Computed values

## amorphous oxide with a metal composition of In:Ga:Zn = 1:1:4, Zn atom (bonded to 4 O; 2.51 Å from the defect) at interstitial H (charge -1; as H on metal; nearest metals Zn at 1.7 Å, In at 1.9 Å, Zn at 2.5 Å, In at 2.9 Å and Zn at 3.2 Å)
r2SCAN results
remark: not checked against measurements; a learned potential made the glass; usually not the lowest form at this charge; without the cell's charged background, about 0.2 eV higher per unit of positive charge; with the core hole its sign may differ
initial-state Zn 1s binding energy relative to the average for zinc in the defect-free film: 0.12 eV
defect-induced initial-state shift in the Zn 1s binding energy of the same atom: -0.05 eV

## indium zinc oxide (amorphous, 1 In per 2 Zn), Zn atom (bonded to 4 O; 3.12 Å from the defect) at interstitial H (charge +1; as a hydroxyl; nearest metals Zn at 2.5 Å, In at 2.5 Å, In at 2.7 Å, In at 2.7 Å and In at 2.8 Å)
r2SCAN results
remark: not checked against measurements; a learned potential made the glass; without the cell's charged background, about 0.2 eV higher per unit of positive charge; with the core hole its sign may differ
initial-state Zn 1s binding energy relative to the average for zinc in the defect-free film: 0.60 eV
defect-induced initial-state shift in the Zn 1s binding energy of the same atom: 0.09 eV

## amorphous oxide with a metal composition of In:Ga:Zn = 1:3:6, Zn atom (bonded to 3 O and 1 H; to 3 O without the defect; 1.75 Å from the defect) at interstitial H (charge -1; as H on metal; nearest metals Zn at 1.7 Å, Zn at 1.7 Å, Zn at 2.9 Å, Ga at 3.0 Å and Zn at 3.3 Å)
r2SCAN results
remark: not checked against measurements; a learned potential made the glass; usually not the lowest form at this charge; includes a lasting rearrangement of the glass; without the cell's charged background, about 0.2 eV higher per unit of positive charge; with the core hole its sign may differ
initial-state Zn 1s binding energy relative to the average for zinc in the defect-free film: 0.91 eV
defect-induced initial-state shift in the Zn 1s binding energy of the same atom: 0.43 eV

## gallium zinc oxide (amorphous, 5 Ga per 1 Zn), Zn atom (bonded to 4 O; 2.92 Å from the defect) at an O vacancy (charge +2; the missing O was bonded to 1 Ga and 2 Zn; nearest metals Ga at 2.3 Å, Zn at 2.9 Å, Ga at 2.9 Å, Zn at 2.9 Å and Ga at 3.3 Å)
r2SCAN results
remark: not checked against measurements; a learned potential made the glass; without the cell's charged background, about 0.2 eV higher per unit of positive charge; with the core hole its sign may differ
initial-state Zn 1s binding energy relative to the average for zinc in the defect-free film: 0.47 eV
defect-induced initial-state shift in the Zn 1s binding energy of the same atom: 0.38 eV